First-principles data

compound & system & theory & remark & work function difference (coated minus uncoated) [eV] \\
\hline
adsorbate-free Rh(111) surface & ordered monolayer of the phosphonic acid C8H19O3P (R-PO(OH)2 → RPO3H* + ½ H2, R = octyl), 3.22 molecules per nm², 1 per cell & r2SCAN+rVV10 on rev-vdW-DF2 geometries & this kind of calculation missed its lab check; such changes were mostly too negative & -1.37 \\